First-principles data

Compound  Space group  Method  Remark  Result
Ag3TlZrS4  P-43m  DFT-PBEsol  -  C44 1.93 GPa; Hill-averaged Poisson ratio 0.431; aggregate compressional wave velocity VP 3.067 km s⁻¹; polycrystalline shear wave velocity 1.069 km s⁻¹; Debye temperature ΘD from the average sound velocity 122.1 K
Al₃Rh₄Sc  No. 166  MACE-MPA-0 (machine-learned potential)  -  C44 83.98 GPa; Hill-averaged Poisson ratio 0.296; aggregate compressional wave velocity VP 6.237 km s⁻¹; polycrystalline shear wave velocity 3.359 km s⁻¹; Debye temperature ΘD from the average sound velocity 460.0 K
TiZrGe₂Se₂  No. 99  PET-MAD-S 1.6 (machine-learned potential)  -  C44 65.65 GPa; Hill-averaged Poisson ratio 0.236; aggregate compressional wave velocity VP 5.241 km s⁻¹; polycrystalline shear wave velocity 3.082 km s⁻¹; Debye temperature ΘD from the average sound velocity 386.3 K
Co₆MgAs₄  No. 187  PET-OMat-S (machine-learned potential)  -  C44 69.91 GPa; Hill-averaged Poisson ratio 0.314; aggregate compressional wave velocity VP 5.714 km s⁻¹; polycrystalline shear wave velocity 2.976 km s⁻¹; Debye temperature ΘD from the average sound velocity 422.1 K
TaGeBi  No. 129  PET-OMat-S (machine-learned potential)  -  C44 78.20 GPa; Hill-averaged Poisson ratio 0.263; aggregate compressional wave velocity VP 3.988 km s⁻¹; polycrystalline shear wave velocity 2.261 km s⁻¹; Debye temperature ΘD from the average sound velocity 272.2 K
TiMg₂S₄  No. 164  MACE-MPA-0 (machine-learned potential)  -  C44 18.39 GPa; Hill-averaged Poisson ratio 0.318; aggregate compressional wave velocity VP 5.423 km s⁻¹; polycrystalline shear wave velocity 2.803 km s⁻¹; Debye temperature ΘD from the average sound velocity 336.4 K
IrVSi  No. 189  MACE-MPA-0 (machine-learned potential)  -  C44 115.8 GPa; Hill-averaged Poisson ratio 0.305; aggregate compressional wave velocity VP 5.681 km s⁻¹; polycrystalline shear wave velocity 3.007 km s⁻¹; Debye temperature ΘD from the average sound velocity 418.0 K
Zn₂AgAu  No. 225  DFT-PBEsol  -  C44 63.55 GPa; Hill-averaged Poisson ratio 0.405
In₄GeBi₂Te  No. 121  DFT-r2SCAN  -  C44 23.84 GPa; Hill-averaged Poisson ratio 0.296; aggregate compressional wave velocity VP 3.180 km s⁻¹; polycrystalline shear wave velocity 1.710 km s⁻¹; Debye temperature ΘD from the average sound velocity 172.8 K
Al₂Ta₂Ti  No. 127  SevenNet-l3i5 (machine-learned potential)  -  C44 100.8 GPa; Hill-averaged Poisson ratio 0.333; aggregate compressional wave velocity VP 5.082 km s⁻¹; polycrystalline shear wave velocity 2.540 km s⁻¹; Debye temperature ΘD from the average sound velocity 329.2 K
AlFe₃U₂  No. 194  SevenNet-0 (machine-learned potential)  doubtful: it relaxed to a cell whose proportions differ from the given one's by over 8%  C44 13.31 GPa; Hill-averaged Poisson ratio 0.401; aggregate compressional wave velocity VP 3.096 km s⁻¹; polycrystalline shear wave velocity 1.260 km s⁻¹; Debye temperature ΘD from the average sound velocity 170.9 K
NiCo₂  No. 164  MACE-MPA-0 (machine-learned potential)  -  C44 93.39 GPa; Hill-averaged Poisson ratio 0.279; aggregate compressional wave velocity VP 6.207 km s⁻¹; polycrystalline shear wave velocity 3.435 km s⁻¹; Debye temperature ΘD from the average sound velocity 513.2 K
Be4Zn2Se5Te  P3m1  PET-OMat-S (machine-learned potential)  -  C44 32.04 GPa; Hill-averaged Poisson ratio 0.247; aggregate compressional wave velocity VP 4.886 km s⁻¹; polycrystalline shear wave velocity 2.831 km s⁻¹; Debye temperature ΘD from the average sound velocity 342.7 K
Ga₂Rh  No. 225  DFT-PBEsol  -  C44 29.60 GPa; Hill-averaged Poisson ratio 0.416; aggregate compressional wave velocity VP 4.527 km s⁻¹; polycrystalline shear wave velocity 1.714 km s⁻¹; Debye temperature ΘD from the average sound velocity 227.3 K
Sn₂ZnRh₄Fe  No. 123  MACE-MPA-0 (machine-learned potential)  not the ground state  C44 84.79 GPa; Hill-averaged Poisson ratio 0.398; aggregate compressional wave velocity VP 4.598 km s⁻¹; polycrystalline shear wave velocity 1.891 km s⁻¹; Debye temperature ΘD from the average sound velocity 256.3 K
Al₃Co₂Fe  No. 139  PET-OMat-S (machine-learned potential)  -  C44 139.4 GPa; Hill-averaged Poisson ratio 0.226; aggregate compressional wave velocity VP 7.395 km s⁻¹; polycrystalline shear wave velocity 4.402 km s⁻¹; Debye temperature ΘD from the average sound velocity 640.3 K